We ran HSE on a disordered solid solution of AgInTe0.2S1.8 (space group I-42d, #122) and found that its theoretical band gap with SOC is 1.29 eV, its theoretical E_g bowing factor is 1.33 eV and its bowing parameter b (with SOC) is 1.21 eV.
When magnesium on the lithium site in tetragonal Na2Li(NH2)3 (space group P4_2/m, #84) is calculated with r²SCAN with HSE06 band edges, the (0/+) thermodynamic transition level above the valence band edge is 3.96 eV and the (0/+) thermodynamic transition level below the conduction band edge is 0.03 eV.
We ran HSE on the (100) face of triclinic Sr2P4O12·6H2O (space group P-1, #2) (Sr-terminated, with O beneath, from the bulk band edges) and found that its electron affinity is 0.57 eV.
When the (001) face of orthorhombic CaAuIn (space group Pnma, #62) (Ca-terminated, with Au beneath) is calculated with r²SCAN, the out-of-plane displacement of outer calcium atoms (positive away from the slab centre) is -0.12 Å.